formula; space group; system; method; remark; result
amorphous Si3N4 with 4.3 F and 4.3 NH per nm²; -; "C atom (bonded to 3 H and N; one of 8 alike) of intact adsorbed Hf(NMe2)4, coverage 0.86 per nm²"; r2SCAN on r2SCAN+rVV10 geometries; "one small patch, and a learned potential made the glass; the surface is metastable, as it has a lower form"; "Bader charge of C (ground state) 0.34 e; Bader charge of C (with the core hole, counting its charge) -0.76 e; adsorbate's gain of Bader electrons with the core hole (which overstates the charge transfer) 0.09; range of the initial-state C 1s shifts over the like atoms (highest less lowest) 0.51 eV"
bare Pnma-NiSi(010) (shortest cell edge along b); -; "C atom (in C4H9S; bonded to 2 H and 2 C; one of 2 alike) of reacted BuSH (split into C4H9S (on Si) and H (on Si)), surface concentration Γ = 0.89 nm⁻²"; r2SCAN on r2SCAN+rVV10 geometries; "the thin slab distorts; the surface is metastable, as it has a lower form; other products may be lower"; "Bader charge of C (ground state) 0.07 e; range of the initial-state C 1s shifts over the like atoms (highest less lowest) 0.26 eV"
bare, unpassivated (0001) surface of the α polymorph of Al2O3; -; C atom (bonded to 3 H and Al, and to Al of the surface) of intact adsorbed AlMeCl2, surface concentration Γ = 0.73 nm⁻²; r2SCAN on r2SCAN+rVV10 geometries; -; "Bader charge of C (ground state) -0.81 e; Bader charge of C (with the core hole, counting its charge) -1.43 e; adsorbate's gain of Bader electrons with the core hole (which overstates the charge transfer) 0.16"
pristine GaN (10-10) facet; -; "C atom (bonded to H and 2 C; C-C 1.38 to 1.43 Å) of intact adsorbed Pt(MeCp)Me3, surface concentration Γ = 1.01 nm⁻²"; r2SCAN on r2SCAN+rVV10 geometries; "partly dissociated, with a bond stretched by over 18%; at best metastable, as a reacted form is lower"; "Bader charge of C (ground state) -0.03 e; Bader charge of C (with the core hole, counting its charge) -1.20 e; adsorbate's gain of Bader electrons with the core hole (which overstates the charge transfer) 0.26"
amorphous Si2N2O terminated with 1.7 NH2, 3.4 OH and 3.4 NH per nm²; -; "C atom (bonded to 3 H and N; one of 8 alike) of intact adsorbed Hf(NMe2)4, surface concentration Γ = 0.85 nm⁻²"; r2SCAN on r2SCAN+rVV10 geometries; "one small patch, and a learned potential made the glass; the surface is metastable, as it has a lower form"; "Bader charge of C (ground state) 0.37 e; Bader charge of C (with the core hole, counting its charge) -0.74 e; adsorbate's gain of Bader electrons with the core hole (which overstates the charge transfer) 0.08; range of the initial-state C 1s shifts over the like atoms (highest less lowest) 0.29 eV"
pristine TiN (100) facet; -; "C atom (in CH3Al; bonded to 3 H and Al, and to Ti of the surface) of the adsorbed product of the step AlMe2* → AlMe* + Me* (earlier: AlMe3 monomer dissociates at its bond to Me), surface concentration Γ = 0.86 nm⁻²"; r2SCAN on r2SCAN+rVV10 geometries; "the program warned about the relaxation's electronic state; the product may have lower forms"; "Bader charge of C (ground state) -0.80 e; Bader charge of C (with the core hole, counting its charge) -1.36 e; adsorbate's gain of Bader electrons with the core hole (which overstates the charge transfer) 0.66"
bare amorphous HfO2; -; C atom (bonded to 3 H and C) of intact adsorbed EtOH, coverage 0.84 per nm²; r2SCAN on r2SCAN+rVV10 geometries; "one small patch, and a learned potential made the glass; at best metastable, as a reacted form is lower"; "Bader charge of C (ground state) -0.01 e; Bader charge of C (with the core hole, counting its charge) -1.12 e; adsorbate's gain of Bader electrons with the core hole (which overstates the charge transfer) 0.11"
additional C atom in a-Al60Ti40; -; in one cell, at the highest saddle of the easiest endless path, with nearby atoms Al 1.99, Ti 2.01, Ti 2.02, Al 2.03 Å away; r²SCAN; a learned potential made the glass; "Bader charge of C -2.40 e; rough partial volume of C 7.2 Å³; change in the cell's magnetic moment on adding C 0.12 μB; largest displacement of a host atom (one of Al) 0.29 Å"
fluorinated bixbyite Y2O3(111), with 3.1 bridging F per nm²; -; "C atom (in C5HF6O2; bonded to O and 2 C; one of 2 alike) of reacted hexafluoroacetylacetone (enol) (split into C5HF6O2 (on Y) and H (on O)), coverage 0.52 per nm²"; r2SCAN on r2SCAN+rVV10 geometries; "other products may be lower; less sure, as electrons probably drifted into a level that the hole pulls down"; "Bader charge of C (with the core hole, counting its charge) -0.31 e; adsorbate's gain of Bader electrons with the core hole (which overstates the charge transfer) 0.33"
tetragonal tungsten disilicide; I4/mmm; C interstitial defect (C(i)), lowest-energy site, C coordinated by 3 Si and 2 W; r²SCAN; -; "Bader charge of C -2.51 e; Bader volume of C 11.3 Å³"
Ru(0001)-p(2×2)-O (θ = 1/4, hcp sites); -; "C atom (bonded to H, 2 C and Ni; one of 4 alike) of intact adsorbed NiCp2, surface concentration Γ = 0.99 nm⁻²"; r2SCAN on r2SCAN+rVV10 geometries; partly dissociated, with a bond stretched by over 18%; "Bader charge of C (ground state) -0.04 e; Bader charge of C (with the core hole, counting its charge) -1.24 e; adsorbate's gain of Bader electrons with the core hole (which overstates the charge transfer) 0.84; range of the initial-state C 1s shifts over the like atoms (highest less lowest) 0.11 eV"
4H-SiC; P63mc; Al on Si's site next to Cl on C's site, 4H polytype, charge -2, on the C site with 4 Si at 1.88 to 1.90 Å and the Si site with 4 C at 1.88 to 1.89 Å; r²SCAN; -; "Bader charge of C (mean over 3 atoms 2.4 Å from the defect's centre) -2.80 e; Bader charge of Si (one atom 2.7 Å from the defect's centre) 2.73 e; Bader charge of Si (mean over 2 atoms 3.1 Å from the defect's centre) 1.90 e; Bader charge of Si (mean over 3 atoms 3.2 Å from the defect's centre) 2.75 e; Bader charge of C (mean over 2 atoms 3.8 Å from the defect's centre) -2.81 e; Bader charge of Si (mean over 3 atoms 3.8 Å from the defect's centre) 2.73 e"
clean Pd(111); -; "C atom (in C5H5Mg; bonded to H, 2 C and Mg; one of 5 alike) of reacted MgCp2 (split into C5H5Mg (on Pd) and C5H5 (on Pd)), surface concentration Γ = 0.95 nm⁻²"; r2SCAN on r2SCAN+rVV10 geometries; "other products may be lower; a charge-transfer final state, so the main line may lie higher"; "Bader charge of C (with the core hole, counting its charge) -1.28 e; adsorbate's gain of Bader electrons with the core hole (which overstates the charge transfer) 0.51"
clean Ir(111); -; C atom (bonded to 3 C) of intact adsorbed (1,5-cyclooctadiene)(ethylcyclopentadienyl)iridium, surface concentration Γ = 0.63 nm⁻²; r2SCAN on r2SCAN+rVV10 geometries; "partly dissociated, with a bond stretched by over 18%; a charge-transfer final state, so the main line may lie higher"; "Bader charge of C (with the core hole, counting its charge) -1.19 e; adsorbate's gain of Bader electrons with the core hole (which overstates the charge transfer) 0.87"
Si(100)-(2×1), with one OH and one H on each dimer, and every OH on the same side of the row; -; "C atom (in C16H41HfN4; bonded to 3 H and C; one of 8 alike) of reacted Hf(NEt2)4 (turned into C16H41HfN4 (with H from the slab, on O)), coverage 0.42 per nm²"; r2SCAN on r2SCAN+rVV10 geometries; "the surface is metastable, as it has a lower form; other products may be lower"; "Bader charge of C (ground state) 0.06 e; Bader charge of C (with the core hole, counting its charge) -1.07 e; adsorbate's gain of Bader electrons with the core hole (which overstates the charge transfer) 0.10; range of the initial-state C 1s shifts over the like atoms (highest less lowest) 0.53 eV"
bare anatase TiO2(101); -; C atom (bonded to 3 H and C) of intact adsorbed acetic acid, coverage 0.86 per nm²; r2SCAN on r2SCAN+rVV10 geometries; -; "Bader charge of C (ground state) -0.01 e; Bader charge of C (with the core hole, counting its charge) -1.13 e; adsorbate's gain of Bader electrons with the core hole (which overstates the charge transfer) 0.11"
clean Ti(0001); -; "C atom (in C6H12NSi2; bonded to 3 H and Si; C-Si 1.86 Å) of reacted SiMe3(NHSiMe3) (split into C6H12NSi2 (on Ti) and 7 × H (on Ti)), surface concentration Γ = 0.84 nm⁻²"; r2SCAN on r2SCAN+rVV10 geometries; "other products may be lower; the hole is probably overscreened in this small cell; a charge-transfer final state, so the main line may lie higher"; "Bader charge of C (with the core hole, counting its charge) -1.38 e; adsorbate's gain of Bader electrons with the core hole (which overstates the charge transfer) 0.64"
Si-terminated bare CoSi2(111) surface (outermost trilayer Si-Co-Si); -; C atom (bonded to H, 2 C and Hf) of intact adsorbed HfCp(NMe2)3, surface concentration Γ = 0.91 nm⁻²; r2SCAN on r2SCAN+rVV10 geometries; "partly dissociated, with a bond stretched by over 18%; the hole is probably overscreened in this small cell; a charge-transfer final state, so the main line may lie higher"; "Bader charge of C (with the core hole, counting its charge) -1.26 e; adsorbate's gain of Bader electrons with the core hole (which overstates the charge transfer) 0.65"
pristine AlN (10-10) facet; -; "C atom (in C2H5; bonded to 2 H and C, and to Al of the surface) of reacted GaEt3 (split into C4H10Ga (on Al and N) and C2H5 (on Al)), surface concentration Γ = 1.08 nm⁻²"; r2SCAN on r2SCAN+rVV10 geometries; other products may be lower; "Bader charge of C (ground state) -0.55 e; Bader charge of C (with the core hole, counting its charge) -1.28 e; adsorbate's gain of Bader electrons with the core hole (which overstates the charge transfer) 0.18"
bare C54-TiSi2(001); -; "C atom (in C6O5W; bonded to O and W; C-O 1.18 Å, C-W 1.99 Å; one of 3 alike) of reacted W(CO)6 (split into C6O5W (on Si and Ti) and O (on Si and Ti)), coverage 0.64 per nm²"; r2SCAN on r2SCAN+rVV10 geometries; "the thin slab distorts; the surface is metastable, as it has a lower form; other products may be lower"; "Bader charge of C (ground state) 0.67 e; Bader charge of C (with the core hole, counting its charge) -0.03 e; adsorbate's gain of Bader electrons with the core hole (which overstates the charge transfer) 0.98; range of the initial-state C 1s shifts over the like atoms (highest less lowest) 0.37 eV"
clean Cu(111); -; "C atom (in CH3Cd; bonded to 3 H and Cd) of reacted CdMe2 (split into CH3Cd (on Cu) and CH3 (on Cu)), surface concentration Γ = 1.14 nm⁻²"; r2SCAN on r2SCAN+rVV10 geometries; other products may be lower; Bader charge of C (ground state) -0.35 e
pristine GaAs (110) facet; -; "C atom (in CH3O; bonded to 3 H and O) of the adsorbed product of the step MeOH → OMe* + H* (MeOH dissociates at a bond to H), surface concentration Γ = 0.74 nm⁻²"; r2SCAN on r2SCAN+rVV10 geometries; the product may have lower forms; "Bader charge of C (ground state) 0.57 e; Bader charge of C (with the core hole, counting its charge) -0.55 e; adsorbate's gain of Bader electrons with the core hole (which overstates the charge transfer) 0.19"
clean Mo(110); -; C atom (bonded to 2 H and 2 C) of intact adsorbed Si(nPr)(OMe)3, surface concentration Γ = 0.65 nm⁻²; r2SCAN on r2SCAN+rVV10 geometries; at best metastable, as a reacted form is lower; Bader charge of C (ground state) 0.05 e
(101) surface of α-cristobalite SiO2 with a single-silanol density of 4.9 nm⁻²; -; "C atom (in C2H6Al; bonded to 3 H and C) of the adsorbed product of the step O-AlEt2* → O-AlHEt* + CH2=CH2 (earlier: AlEt3 monomer binds at O-H and loses Et as C2H6), surface concentration Γ = 0.61 nm⁻²"; r2SCAN on r2SCAN+rVV10 geometries; the product may have lower forms; "Bader charge of C (ground state) 0.05 e; Bader charge of C (with the core hole, counting its charge) -1.07 e; adsorbate's gain of Bader electrons with the core hole (which overstates the charge transfer) 0.06"